{"formula": "alpha-GeTe", "sg": "R3m", "case": "+0.5% uniaxial strain along [1-100]", "xc": "DFT-PBEsol", "lowest Γ-point phonon frequency excluding acoustic modes (imaginary reported as negative) [cm^-1]": 69.96}
{"formula": "NaBeAs", "sg": "P-6m2", "case": "in the NaBeP lattice", "xc": "DFT-r2SCAN", "lowest Γ-point phonon frequency excluding acoustic modes (imaginary reported as negative) [cm^-1]": 145.2}